Calculated properties

At the HSE06, of the electrons alone, at long wavelengths level, monoclinic Cu2Ti3Nb2O12 [#14] shows a refractive index of 2.264 and a birefringence of 0.138.
At the Meep, on r2SCAN with the gap of HSE06 level, orthorhombic Ta2VIr3Ge3 [#44] shows a wire-grid extinction ratio at 365 nm of 56.7 dB and a wire-grid transmittance at 365 nm of 58 %.